Calculated properties

crystal, symmetry, case, method, remark, result
reaction SiF2(NHSiH3)2 + H2O2 → SiH3(NH2) + SiF2(OOH)(NHSiH3) in aqueous solution, -, "undissociated species, c = 1 mol/L, pure H2O as implicit solvent only", ωB97M-V/SMD//B3LYP-D4, checked against only a few measurements, reaction free energy at 25 °C -0.6 kJ mol⁻¹; reaction electronic energy 5.6 kJ mol⁻¹
water attack on cluster-modeled ZrO2 (Zr(OH)3-OZr(OH)3) with Zr-O bond rupture in aqueous solution, -, "hydrolyzed in pure water, 2 more waters included explicitly", PBE0-D3(BJ)/SMD//B3LYP-D4, "this method missed its lab check; the change with temperature is unreliable; rough, as its top isn't a saddle; the metal has fewer neighbors than in many solids, so may react far more easily than its film; the metal may hold too few waters; ωB97M-V's barriers on metals are below measured ones; forms with a further bridge, which can be much lower, were left out", common logarithm of the transition-state theory (TST) rate per bond per second in pure water at 80 °C 6.5; common logarithm of the transition-state theory (TST) rate per bond per second in pure water at 160 °C 7.6
alpha-quartz silicon dioxide, P3221, "Si-site Re, charge +1, spin 1, about C2 symmetry, nucleus: O with 1 Si at 1.66 Å and 1 Re at 1.83 Å, 1.83 Å from the atom with the most spin, mean of 2 alike", PBEsol on HSE06 geometries, -, isotropic hyperfine parameter a for ¹⁷O -3.31 MHz; anisotropic ¹⁷O hyperfine coupling constant b (A∥ = a + 2b) 7.11 MHz; oxygen-17 quadrupole coupling constant (QCC) -5.06 MHz; site spin magnetisation (Voronoi-cell integration) 0.181 electrons
surface reaction IrF6_ads → IrF5_ads + F_ads on Ir(211) with 5.5 × 10¹⁴ cm⁻² of preadsorbed H, -, in-plane cell area 1.09 nm², optB88-vdW//rev-vdW-DF2, the same calculation in rev-vdW-DF2 missed its lab check on clean surfaces' barriers; it binds differently on the clean surface, "TS energy shift, covered minus clean surface, gas-referenced 1.14 eV"
gas-phase reaction CH3CH2NH2 → C2H4 + NH3, -, -, PBE0-D3(BJ), -, imaginary frequency of the transition state (magnitude) 1081 cm-1; length of the breaking C-H bond in the transition state 1.75 Å; length of the breaking C-N bond in the transition state 1.57 Å; N-H bond length in the transition state (forming bond) 1.136 Å
gas-phase dissociative ionization e⁻ + GaMe2(iPr-amd) → GaMe(iPr-amd) + CH3⁺ + 2 e⁻, -, "iPr-amd: N,N'-diisopropylacetamidinato", r²SCAN-D4//ωB97X-D3(BJ), not checked against measurements, 0 K thermochemical limit for the reaction 13.22 eV
"In-Ga-Zn oxide (amorphous, 4:1:1 metal atomic ratio)", -, "In atom (bonded to 5 O; 2.81 Å from the defect) at interstitial H (charge +1; as a hydroxyl; nearest metals Ga at 2.7 Å, In at 2.7 Å, In at 2.8 Å, In at 2.9 Å and In at 3.0 Å)", HSE06 on r²SCAN geometries, "such values missed their lab check, which had only other elements; a learned potential made the glass; includes a lasting rearrangement of the glass; the sign means little, as η is near 1", QCC C_Q for In-115 224 MHz
bixbyite indium(III) oxide, Ia-3, "O-site N adjacent to O-site N, charge +2, spin 1, about C2 symmetry, nucleus: O with 4 In at 2.10 to 2.28 Å, 3.25 Å from the atom with the most spin, mean of 2 alike", r²SCAN on HSE06 geometries, -, oxygen-17 quadrupole coupling constant (QCC) -1.55 MHz; site spin magnetisation (Voronoi-cell integration) 0.015 electrons
nitrogen vacancy with an added hydrogen atom near the interface of Si3N4 deposited on the polar faces of GaN, -, "Ga-face GaN(0001)/Si3N4, interface no. 1, 3.9 Å on the GaN side", r²SCAN, one site in one model; not checked against measurements, "energy released on binding a free H atom, with the defect in charge state +1 both before and after 1.56 eV; energy released on binding a free H atom, with the defect in charge state 0 both before and after 2.48 eV; energy released on binding a free H atom, with the defect in charge state -1 both before and after 1.93 eV; energy gain on capture of a neutral H atom from vacuum (Fermi level at the GaN conduction-band minimum, positive if exothermic) 2.48 eV"
a-GaZnO (Ga:Zn = 2:1), -, "14 non-hydroxyl O atoms (those within 4 Å of the defect) at interstitial H (charge -1; as a hydroxyl; nearest metals Ga at 2.4 Å, Ga at 2.4 Å, Ga at 2.7 Å, Zn at 2.8 Å and Ga at 3.1 Å)", r²SCAN, "not checked against measurements; a learned potential made the glass; metals trap two of the electrons; includes a lasting rearrangement of the glass; without the cell's charged background, about 0.2 eV higher per unit of positive charge", initial-state contribution to the mean oxygen 1s binding-energy shift from the same atoms in the absence of the defect 0.08 eV
aqueous oxidation of the Si-B bond of SiF3-BH3⁻ (a cluster model of boron-doped silicon) by peracetic acid, -, "3 additional explicit water molecules, 1 M etchant, stepwise oxidation", LC-ωPBE-D3(BJ)/SMD//B3LYP-D4, "this method missed its lab check; in ωB97M-V/SMD it lies below a neighboring minimum, so is no barrier from that side", free energy of TS1 with respect to the isolated reactants at 25 °C (Si–O formation with 2 H transfers) 95.4 kJ mol⁻¹
SiH4* → SiH3* + H* on Si-terminated C54-TiSi2(111) with preadsorbed CH3 at 10.3 nm⁻², -, in-plane cell area 1.36 nm², harmonic transition-state theory on r²SCAN+rVV10//rev-vdW-DF2, the same calculation in rev-vdW-DF2 missed its lab check on clean surfaces' barriers; the surface itself rearranges; the layer has a lower arrangement that the search missed; may include a further rebuilding of the surface, log10 k_fwd (s⁻¹) at 200 °C 2.1; log10 k_fwd (s⁻¹) at 300 °C 3.4; log10 k_fwd (s⁻¹) at 400 °C 4.4
4H-silicon carbide, -, "C-site Be, 4H polytype, charge +4, on the C site with 4 Si at 1.89 Å, atom: C with 1 Be at 1.83 Å and 4 Si at 1.86 to 2.00 Å, 1.8 Å from the defect", r²SCAN ΔSCF, such values missed their lab check, "carbon 1s core-electron binding energy minus its value at the same site in the defect-free lattice 2.43 eV; C 1s XPS chemical shift vs. the mean of all carbon sites in the defect-free crystal 2.40 eV; C 1s BE shift due to initial-state effects, relative to the same lattice site in the pristine bulk 2.60 eV; screening contribution to the C 1s binding-energy shift with respect to the corresponding site in the pristine crystal -0.17 eV"
4H-SiC (P63mc) with O on 2.78% of the Si sites (1.3×10²¹ cm⁻³), -, "periodic array of neutral dopants, site beside 4 C (hexagonal), at the undoped r2SCAN lattice, second-lowest competing form, site symmetry m", r²SCAN, not checked against measurements, energy relative to the preferred form with site symmetry m 0.04 eV; average first-shell distance around oxygen 2.005 Å; shortest O nearest-neighbor distance 1.560 Å; longest O nearest-neighbor bond length 2.469 Å; O displacement from the substitutional site 0.46 Å; magnetic moment per impurity atom 2 Bohr magnetons
"freestanding Hf0.5Zr0.5O2 membrane with (101) faces and 8 cation layers, derived from the centrosymmetric Pbcn polymorph", -, "indices based on a 4.9 × 5.7 × 5.2 Å unit cell, layered Hf/Zr ordering, 2 adsorbed H2O per face, 41 Å² surface cell", one-shot HSE06 on r²SCAN+rVV10 orbitals and geometries, not checked against measurements; the bare film is only metastable; it may have no barrier to the lower form; sensitive to the arrangement of H; only metastable, "IE shift vs. bare film (from bulk E_v, avg. of both faces) -0.28 eV"
gaseous GeMe3I, -, name: iodotrimethylgermane, binary-encounter-Bethe (BEB) theory on Hartree-Fock orbitals with an ωB97M-V threshold, this method missed its lab check, maximum total electron ionization cross section σ_max 17.7 Å²